{"formula": "V_N–Cl complex near the Al2SiO5/GaN(0001) interface", "case": "at a depth of 1.5 Å in GaN, measured from interface 1 between its Ga face (0001) and Al2SiO5", "xc": "HISS", "remark": "one site in one model; shallow levels aren't counted", "sole stable charge state within the GaN band gap [e]": 2}
{"formula": "Zn atom on the Ga site of a Ga dangling bond backed by three N, near the interface of Si3N4 on the polar faces of GaN", "case": "at a depth of 0.6 Å in GaN, measured from interface 1 between its Ga face (0001) and Si3N4", "xc": "HSE06 hybrid DFT", "remark": "one site in one model; shallow levels aren't counted", "sole stable charge state within the GaN band gap [e]": 0.00}
{"formula": "Ga on Al's site near the interface of Al2O3 on GaN(0001)", "case": "2.2 Å into the amorphous Al2O3 from interface 1, the Ga face, (0001), of GaN against Al2O3, at a site bonded to 5 O", "xc": "r2SCAN meta-GGA", "remark": "one site in one model; shallow levels aren't counted; includes a wider rearrangement of the stack", "sole stable charge state within the GaN band gap [e]": 0.00}
{"formula": "Al on the Ga sublattice near the interface of an Al0.25Ga0.75N film pseudomorphic to GaN(0001)", "case": "3.6 Å into GaN from interface 1, Ga-polarity (0001) face of GaN touching Al0.25Ga0.75N, 4 bonds to N", "xc": "HISS", "remark": "one site in one model; shallow levels aren't counted", "sole stable charge state within the GaN band gap [e]": 0.00}
{"formula": "a Ga dangling bond (backed by three N) with Zn in place of the Ga near the interface of SiO2 on the polar faces of GaN", "case": "0.7 Å into the GaN from interface 1, the Ga face, (0001), of GaN against SiO2", "xc": "HISS", "remark": "one site in one model; shallow levels aren't counted", "sole stable charge state within the GaN band gap [e]": 0.00}